DFT results

formula, space group, case, method, remark, result
ZrCo2, "Fd-3m, no. 227", "(001) in-plane biaxial strain of +1.5%, no out-of-plane cell relaxation", PBEsol, -, DOS within ~0.2 eV of EF 1.304 states/eV per atom; strain energy per atom 8.034 meV atom⁻¹; mean in-plane stress σ∥ (positive = tensile) 6.533 GPa
beta-NaHSO4, -, +2.4% [100]/[010] shear strain, r²SCAN, -, electron effective mass 0.55 m_e
Ti3VO6, "Pm, no. 6", uniaxially strained by +2% along [010], PBEsol, -, volume per atom 10.5 Å^3/atom
anti-NiAs-type NbN, -, -, PBE, doubtful, mean Fermi speed 4.496 10⁵ m/s
Zr2MoN3, P-3m1, -1% biaxial strain in the (0001) plane, PBEsol, -, calculated band gap 0.00 eV
CoNi5O6, "P-3m1, no. 164", -, PET-OMat-S (machine-learned potential), without LO-TO splitting, highest phonon wavenumber at q = 0 (without LO–TO splitting) 536 cm-1
InAl5N6, "P3m1, no. 156", under an applied pressure of 20 GPa, CHGNet 0.3.0+D3(BJ) (machine-learned potential), -, volume per atom 10.2 Å^3/atom
In5GaAs6, "P-4m2, no. 115", under an applied pressure of 1.5 GPa, r²SCAN, "doubtful: the pseudopotential, basis or grid may have caused an error; without LO-TO splitting", highest phonon wavenumber at q = 0 (without LO–TO splitting) 251 cm-1